Calculated properties

surface-fluorinated monoclinic ZrO2(-111) (F coverage: 18.0 atoms/nm²), ligand transfer F* + AlCl2(CH3) → Cl* + AlFCl(CH3), which hands Cl to a top Zr atom (originally bonded to 5 F and 3 O), 1.33 nm² surface cell | r²SCAN+rVV10 (remark: the starting site has a lower form; the surface is metastable, as it has a lower form) | Cl-Zr distance at the transition state (a bond that the reaction forms) 2.51 Å | Al-F distance at the transition state (a bond that the reaction forms) 1.83 Å | Al-Cl distance at the transition state (a bond that the reaction breaks) 2.53 Å | F-Zr distance at the transition state (a bond that the reaction breaks, shorter of two) 2.09 Å | F-Zr distance at the transition state (a bond that the reaction breaks, longer of two) 3.39 Å | lower bound on the transition state's imaginary frequency 53 cm-1
perovskite BaTiO3:La,Ga (4 La_Ba + 4 Ga_Ti per 8 f.u.), SQS (one configuration), zero-stress relaxation, space group Cc | r²SCAN+rVV10 (remark: not checked against measurements) | mean bond length of Ga 1.990 Å | shortest bond of Ga 1.958 Å | effective coordination number of Ga 6 | largest displacement of Ga from its ideal site 0.02 Å | largest displacement of O from its ideal site 0.25 Å